Simulation summary

Crystal, Symmetry, System, Functional, Incompressibility [GPa]
CdZn3Se3Te, Ima2, -, PET-MAD-S 1.6+D3(BJ) (machine-learned potential), 55
AlCd3ScO6, R3m, -, MACE-MPA-0 (machine-learned potential), 125
Ta8Cd, I4/mmm, -, PET-OMAD-S (machine-learned potential), 173
BiLaCa2O6, C2/m, -, r²SCAN, 122
TaV2Ni6Hg3, Cmmm, on the lattice of TaV2Ni6Zn3, r²SCAN, 337
Mg4Y3Sr, P4/mmm, in the SrCa3Mg4 lattice, GGA-PBEsol, 25
TaBiO4, I41/amd, -, GGA-PBEsol, 124
MnScGe, P4/nmm, -, GGA-PBEsol, 118
Tl2MgP2, P63/mmc, -, PET-OMAD-S (machine-learned potential), 49
MoFeY2CSi2, Cm, -, PET-OMat-S (machine-learned potential), 125
Ga4ZnAu3Sr2, P-4m2, -, GGA-PBEsol, 76
Ta3Co4Ge2Si2, Immm, on the lattice of Zr3Co4Ge2Si2, MACE-MPA-0 (machine-learned potential), 140